[LDA] parallel bilayer of CdI2-type PbBr2 sliding from AbC AbC to AbC BcA stacking, stacking listed bottom to top, anions in uppercase (remark: not checked against measurements; the LDA lacks long-range dispersion): Eb (AbC AbC) = 7.78 meV/Å²
[PBEsol on r2SCAN+rVV10 geometries] unsupported 6-cation-layer (010) slab cleaved from ferroelectric o-HfO2 (Pca21), polar axis c, 2×1 cell, bare, doped with 2 Gd for Hf and 1 O vacancy per 53 Å² cell, dopants in the second cation layer at the face with the higher vacuum level before doping (remark: the same calculation in r2SCAN+rVV10 missed its lab check; includes the doped film's leaving its phase with the dopants in the middle): energy change on dopant segregation from the film center (negative if energetically preferred) = 0.117 eV per Gd
[r2SCAN+rVV10] (2×1)-reconstructed Si(100) surface with one Si–NH2 and one Si–H per dimer, all Si–NH2 on the same side of the row, O atom (bonded to 2 Si of the surface; O-surface Si 1.65 to 1.67 Å) of reacted RuO4 (split into ORu (on Si) and 3 × O (on Si)), adsorbate coverage of 0.85 per nm² (remark: other products may be lower): z coordinate relative to the highest non-hydrogen atom of the slab without adsorbate = -1.9 angstrom
[rev-vdW-DF2] bond scission in SiH3CH3* giving CH3* and SiH3* on the Si-terminated (111) facet of NiSi2 bearing 15.6 Si adatoms per nm², 1.15 nm² of surface per periodic cell (remark: this method missed its lab check on clean surfaces' barriers; it binds differently on the clean surface): transition-state energy relative to that on the clean surface, both referenced to the gas phase = 0.20 eV